Rh in Fm-3m, No. 225, under uniaxial tension along [111], all other stress components relaxed / r2SCAN (remark: run without spin, though a magnetic state lies lower at the highest stress) / true tensile stress at 1% strain: 4.65 GPa / true tensile stress at 2.5% strain: 11.0 GPa / true tensile stress at 5% strain: 20.0 GPa / true tensile stress at 7.5% strain: 26.9 GPa
monoclinic (P21/c) ZrO2 with Se on 6.25% of the anion sites, no applied stress or strain, modeled with a Zr32O60Se4 cell / LDA (remark: not checked against measurements) / shortest axis of the pseudocubic unit cell: 5.175 angstrom / intermediate-length cell edge in the pseudocubic setting: 5.208 angstrom / longest pseudocubic lattice parameter: 5.265 angstrom
a-Si2N2O with NH2, OH and NH surface densities of 1.7, 3.4 and 3.4 nm⁻², band of the Si-O stretch of OH bonded to Si (mixed with the motion of the slab's own bonds; the higher in wavenumber of 2 such; 3 modes per cell), 1.2 nm² supercell / rev-vdW-DF2 (remark: such values missed their lab check in r2SCAN+rVV10; one small patch, and a learned potential made the glass) / intensity-weighted centroid of the harmonic frequencies: 938 cm^-1
gas-phase reaction e + RuH(PF3)2 → PF3⁺ + RuH(PF3) + 2e / r2SCAN-D4//ωB97X-D3(BJ) (remark: not checked against measurements) / 0 K thermochemical threshold energy: 12.87 eV
amorphous SiO2 with 4.1 OH per nm², Mo(CO)6 adsorbed on a full inhibitor layer of butyltrihydroxysilane (bound by Si(nBu)(OH)3 + H* → SiC4H11O2* + H2O; 2.8 per nm²), less one molecule per cell,, 1.45 nm² cell / optB88-vdW//r2SCAN+rVV10 (remark: not checked against measurements; one patch of a glass that a learned potential made; the slab has a lower form) / non-dissociative adsorption energy (negative if bound): -1.04 eV
Cl/Si0.5Ge0.5(100)-(2×1) (two Cl per dimer, one on each atom), reaction Cl* + Si2H6 → SiH3* + SiH3Cl, 1.22 nm² periodic slab, gas held at 10 Pa / transition-state theory on optB88-vdW//r2SCAN+rVV10 (remark: r2SCAN+rVV10 missed its lab check on sticking probabilities; a lower, reacted state exists; one random arrangement of the alloy; with estimated vibrations) / log10 of net reaction events per site per second at 150 °C, disregarding competing reactions: -16.5 / log10 of net reaction events per site per second at 250 °C, disregarding competing reactions: -13.3 / log10 of net reaction events per site per second at 350 °C, disregarding competing reactions: -11.0 / log10 of net reaction events per site per second at 450 °C, disregarding competing reactions: -9.4
isolated system of one neutral magnesium atom and one neutral gallium atom, positive sign corresponds to δ+ on Ga, lowest electronic state obtained / scalar-relativistic r2SCAN / dipole moment at a separation of 1.1 Å: -0.80 D / dipole moment at a separation of 1.2 Å: -0.91 D / dipole moment at a separation of 1.3 Å: -1.03 D / dipole moment at a separation of 1.4 Å: -1.17 D / dipole moment at a separation of 1.5 Å: -1.33 D / dipole moment at a separation of 1.6 Å: -1.52 D
corundum (Al2O3), vacant Al site, charge -1, spin 1, about C1 symmetry, nucleus: Al with 6 O at 1.84 to 1.99 Å, 1.87 Å from the atom with the most spin, mean of 2 alike / PBEsol on HSE06 geometries / ²⁷Al quadrupolar coupling constant: -1.94 MHz / atomic spin population (Voronoi partitioning): -0.003 electrons
gas-phase dissociative electron attachment e⁻ + SiF3(dmae) → SiF3⁻ + dmae, dmae: 2-dimethylaminoethoxo / B2GP-PLYP-D3(BJ)//ωB97X-D3(BJ) (remark: not checked against measurements) / 0 K thermochemical threshold energy: 3.32 eV
gaseous Nb(OH), name: hydroxoniobium / PBE0-D3(BJ)//ωB97X-D3(BJ) (remark: not checked against measurements) / vertical ionisation energy (VIE): 6.90 eV / adiabatic ionization energy: 6.60 eV / vertical electron affinity: 0.51 eV / adiabatic electron affinity: 0.55 eV / anion vertical electron detachment energy (VEDE): 0.56 eV
individual cobalt atom adsorbed on TiN(111) with a full oxygen adlayer continuing the nitrogen sublattice / r2SCAN+rVV10 (remark: this method missed its lab check on barriers; an idealized termination) / activation energy for adatom hopping along the easiest direction: 0.411 eV
gas-phase reaction ReF6 → ReF5 + F / a collision-limit estimate on ωB97M-V//PBE0-D3(BJ) (remark: not checked against measurements; spin-orbit coupling is treated only roughly) / log₁₀ of the upper-bound high-pressure-limit rate coefficient in s⁻¹ at 200 °C: -22.8 / log₁₀ of the upper-bound high-pressure-limit rate coefficient in s⁻¹ at 300 °C: -15.7 / log₁₀ of the upper-bound high-pressure-limit rate coefficient in s⁻¹ at 400 °C: -10.8
model native oxide of Mo: a-MoO3, 4.1 OH nm⁻², H2 adsorbed, 1.46 nm² periodic slab, gas held at 10 Pa / transition-state theory on optB88-vdW//r2SCAN+rVV10 (remark: not checked against measurements; one patch of a glass that a learned potential made) / log10(equilibrium coverage) of the molecularly adsorbed species at 250 °C, as a fraction of sites and with reactions neglected: -7.7
substitutional Al on the Ti site 4.2 Å below the Si-terminated C49-TiSi2(021) surface, axes a < c < b / BEEF-vdW on rescaled rev-vdW-DF2 geometries (remark: the same calculation in rev-vdW-DF2 missed its lab check on pure metals; the real surface would probably be partly covered by its own adatoms; reference state: metastable, as a structure with a displaced host atom lies lower) / segregation energy E_seg with respect to the same type of site at a depth of 4.5 Å (negative if this site is favoured): 0.04 eV
free pair of neutral iron atoms, lowest-energy spin-unrestricted solution found / scalar-relativistic MP2 (remark: unlike r2SCAN's) / N↑ − N↓ at 0.35 Å separation: 0.00 / N↑ − N↓ at 0.9 Å separation: 4 / N↑ − N↓ at 1.2 Å separation: 2 / N↑ − N↓ at 1.5 Å separation: 2
SiGe (F-43m) with Pb on 6.25% of the Ge sites (1.5×10²¹ cm⁻³), ordered alloy, periodic array of neutral dopants, at the undoped r2SCAN lattice, no spin-orbit coupling / HSE06 on r2SCAN geometries (remark: not checked against measurements; other states lie between the host-like edges) / calculated gap between occupied and unoccupied bands of the doped supercell at the sampled k-points: 0.914 eV
reaction Mo(N(CH3)2)3(NH3)* → Mo(N(CH3)2)3* + NH3* on Mo/N-terminated β-Mo2N(001) / rev-vdW-DF2 (remark: this method missed its lab check) / reaction barrier measured from the adsorbed reactant: 0.73 eV
coherently strained Pd on W(110), 2 atomic layers thick / r2SCAN+rVV10 / workfunction: 5.29 eV / shortest distance between the first layer and substrate W atoms: 2.66 angstrom / q_Bader per atom (first layer): -0.27 e / unsigned Hirshfeld spin moment per atom in the outermost layer: 0.00 μ_B / top-layer d-band centroid relative to the Fermi energy: -1.63 eV
amorphous HfO2 with 6.7 OH per nm², reaction [C4H9O3P]H* + Hf(NEtMe)4 → [C4H9O3P]Hf(NEtMe)3* + HNEtMe (Hf(NEtMe)4 = tetrakis(ethylmethylamido)hafnium) at a full inhibitor layer of butylphosphonic acid (bound by BuPO3H2 + OH* → PC4H10O3* + H2O; 3.3 per nm²), less one molecule per cell,, 1.19 nm² cell, gas at 10 Pa / transition-state theory on HSE06-D3(BJ)//r2SCAN+rVV10 (remark: not checked against measurements; an unconfirmed saddle; one patch of a glass that a learned potential made; other bonds change too; with estimated vibrations) / log10 of the backward rate constant (s⁻¹) at 250 °C: 9.2
first intermediate in the aqueous cleavage of the Si-N bond of Si(NH2)3-NHSiH3 (a cluster model of silicon nitride) by HF with HCl, 3 further explicit waters, etchant at 1 mol/L, its parts already together, associative path; at this point: adduct / ωB97M-V/SMD//B3LYP-D4 / bond order (Wiberg) of the Si–N linkage to the departing fragment: 0.80 / intrinsic atomic orbital (IAO) charge on the Si center: 1.79 e / q_IAO(leaving N): -1.18 e / new-bond Si–F Wiberg index: 0.49
aqueous conversion of [CoF(OH)(H2O)4]⁺ (octahedral, singlet) to [CoF(OH)(H2O)4]⁺ (octahedral, quintet) / ωB97M-V/SMD//B3LYP-D4 with 12 explicit outer waters and a learned potential's vibrations (remark: not checked against measurements; unsure by about 10 kJ/mol) / ΔG⦵ at 25 °C: 22.0 kJ mol⁻¹
gaseous Bi(OtBu)3 / PBE0-D3(BJ) / shortest Bi-O distance, centre to ligand: 2.039 angstrom / d_max(Bi-O), center to ligand: 2.075 angstrom / IAO partial charge of the central Bi atom: 1.43 e / net Bader charge on the Bi center: 1.80 e
clean Mo(110), reaction C2H3O* + H2O → C2H4O + OH* at a full inhibitor layer of acetic acid (bound by AcOH → C2H3O* + O* + ½ H2; 3.9 per nm²), 1.54 nm² periodic slab, gas held at 10 Pa / transition-state theory on rev-vdW-DF2//r2SCAN+rVV10 (remark: r2SCAN+rVV10 missed its lab check on layers' densities and losses; the loss may only thin the layer) / log10 of net reaction events per site per second at 150 °C, disregarding competing reactions: -4.4 / log10 of net reaction events per site per second at 250 °C, disregarding competing reactions: -3.7 / log10 of net reaction events per site per second at 350 °C, disregarding competing reactions: -3.1 / log10 of net reaction events per site per second at 450 °C, disregarding competing reactions: -2.7
polar orthorhombic (Pca21) ZrO2, (101) film at +3% biaxial strain, single domain, axis 1 the long one and 3 along the polarization as counted from fluorite / r2SCAN (remark: not checked against measurements) / stress-form piezoelectric constant (e31): -6.69 C/m² / stress-form piezoelectric constant (e32): -4.66 C/m² / stress-form piezoelectric constant (e15): -0.41 C/m² / stress-form piezoelectric constant (e24): 0.77 C/m²